First-principles data

Formula, Space group, Theory, Result, lab value
SrCo3O6, #162, r2SCAN, theoretical band gap 0.00 eV, -
K2PdBr4Cl2, #139, r2SCAN+rVV10, density 3.81 g/cm³; energy above competing phases 4 meV/atom; cohesive energy 2.87 eV/atom, -
Ti5Al11, #99, r2SCAN, density 3.55 g/cm³; energy above competing phases 17 meV/atom; cohesive energy 4.38 eV/atom; states at Fermi level 0.39 per eV per atom, -
RbPF6, P63/mmc, r2SCAN, formation energy -3.02 eV/atom, -
LuHBr2, #11, r2SCAN+rVV10, formation energy -1.58 eV/atom, -
Th3ReSi4Cl, #164, r2SCAN+rVV10, formation energy -0.84 eV/atom, -
Sr2La2O5, #63, r2SCAN, formation energy -3.31 eV/atom, -
Ti4Co4Si7, #139, r2SCAN, density 5.50 g/cm³; energy above competing phases -42 meV/atom; cohesive energy 5.39 eV/atom; states at Fermi level 0.42 per eV per atom, -
Mn2Sc2O7, #227, r2SCAN+U, shear modulus 132 GPa; Young's modulus 332 GPa, -
BaPdCl4, #131, HSE06, theoretical least direct gap 2.87 eV, -
Mg2V2O7, #12, r2SCAN, density 3.29 g/cm³; energy above competing phases 14 meV/atom; cohesive energy 5.74 eV/atom, "Mg2V2O7 (triclinic, P-1): density 3.1 g/cm³"
Li3Fe4P4, #99, r2SCAN, magnetic moment 0.00 μB/atom, -
BaHgBiF, #129, r2SCAN, theoretical band gap 0.00 eV, -
BaIr2P2, #139, PBE, bulk modulus 100 GPa, -
Sc4Ti2GeSi3, #38, PBE, largest atomic moment 0.71 μB; magnetisation 0.00 T; size of the spin polarisation at Fermi level 0.0 %; lead of parallel spins over the best other order -4 meV per magnetic atom, -
hexagonal Ti3Sn, -, PBE, formation energy -0.30 eV/atom, -